Simulation summary

Q: What does r2SCAN give for Hf3C2O (C2/m, #12)?
A: The calculated density is 12.94 g cm⁻³, the E_hull (compound itself excluded from the hull) is 46 meV atom⁻¹, the atomisation energy per atom is 7.86 eV per atom and the density of states at the Fermi energy is 0.24 per eV per atom.

Q: What does HSE06 give for Bi4MnFe3O12 (P1)?
A: The computed band-gap energy is 2.83 eV.

Q: What does r²SCAN+rVV10 give for InAsTe3 (R3m, #160)?
A: The calculated density is 6.40 g cm⁻³, the E_hull (compound itself excluded from the hull) is 41 meV atom⁻¹ and the atomisation energy per atom is 2.82 eV per atom.

Task: estimate the r2SCAN result for Pb (Fm-3m).
Answer: magnetic moment 0.00 Bohr magnetons per atom